Simulation summary

We ran r²SCAN ΔSCF on r²SCAN+rVV10 geometries on a surface Cu atom (bonded to 9 Cu, and to O of the adsorbate; 0.1 Å above the adsorbate-free surface's top heavy atom) beside intact adsorbed 2,2,6,6-tetramethyl-3,5-heptanedione (enol) on pristine copper (111) substrate (surface coverage 0.67 nm⁻²) (remark: its lab check passed, but had no case like this) and found that its core-level Cu 2p3/2 binding energy (from the Fermi level, calibrated to one measured line) is 932.47 eV, its core-level Cu 2p3/2 binding-energy shift (relative to the substrate's own line) is -0.33 eV, its initial-state part of the Cu 2p3/2 shift (relative to the substrate's own line) is -0.44 eV and its final-state (screening) part of the Cu 2p3/2 shift (relative to the substrate's own line) is 0.11 eV. We ran PBEsol on HSE06 geometries on rhenium at the hafnium position in monoclinic hafnium oxide (P2₁/c) (charge +2, spin 1/2, about C1 symmetry, nucleus: Hf with 7 O at 2.02 to 2.26 Å, 3.33 Å from the atom with the most spin) and found that its net spin on the atom (in its Voronoi cell) is 0.002 electrons. When the reaction of SiCl₄ with (CH₃)₂NNH₂ to form SiCl₃NHN(CH₃)₂ and HCl in the gas phase is calculated with transition-state theory with Eckart tunneling on ωB97M-V//ωB97X-D3(BJ) (remark: this method missed its lab check on rates), the log10 of the reaction probability per collision (100 °C, high-pressure limit) is -15.1, the log10 of the reaction probability per collision (200 °C, high-pressure limit) is -13.1, the log10 of the reaction probability per collision (300 °C, high-pressure limit) is -11.8 and the log10 of the reaction probability per collision (400 °C, high-pressure limit) is -10.9. We ran r²SCAN with semicore states on an O atom (bonded to 4 In at 2.14 to 2.29 Å) in amorphous indium-zinc oxide (5:1 In:Zn) (pristine, quenched model 4) (remark: such values missed their lab check; a learned potential made the glass) and found that its quadrupole coupling C_Q of ¹⁷O is 1.78 MHz. We ran r²SCAN on Cd_Ga at the As core of the 90° Shockley partial dislocation in gallium arsenide (F-43m) (Burgers vector 1/6⟨112⟩, line along ⟨110⟩, glide plane (111), core structure: glide set, with the double-period reconstruction, one defect per 16.0 Å of line) (remark: this method missed its lab check in Si; includes the potential of a charged line, which depends on the cell) and found that its binding energy to the dislocation (positive if they attract, Fermi level 0.2 eV above the valence band) is 0.73 eV and its binding energy to the dislocation (positive if they attract, Fermi level 0.82 eV above the valence band) is 0.73 eV. When those unreacted C-H bonds that were held in place (36 per cell) around the step SiH2(g) + H* → SiH3* (at a surface Si atom at a step's edge; with very narrow terraces) on H-terminated 4H-SiC(000-1) with bilayer steps (2.6 nm² surface cell) is calculated with finite-field PBEsol (remark: not checked against measurements; each bond is taken as a local mode), the summed infrared intensity of their stretches (before the step, field normal to the surface) is 28 km/mol. When ruthenium (Fm-3m) (pulled along [111] under a steady isostatic pressure of 8 GPa, otherwise free to deform, stress and strain zeroed after pressurization) is calculated with r²SCAN, the transverse strain (perpendicular to the load and to [1-10], at 1% tensile strain) is -0.2 % and the transverse strain (perpendicular to the load and to [1-10], at 2.5% tensile strain) is -0.5 %. We ran LDA on r²SCAN+rVV10 geometries on a free-standing (111) film of 6 cation layers cut from polar orthorhombic (Pca21) ZrO2 (polar axis c, with 1 × (OH⁻ added on the positive face and H⁺ added on the negative face), doped with 2 La for Zr and 1 O vacancy per 46 Å² cell, dopants in the outermost cation layer at the polarization's negative face) (remark: not checked against measurements; includes a lasting rearrangement of the host) and found that its solution energy (taking up hexagonal La2O3 and giving off monoclinic ZrO2) is -0.823 eV per La.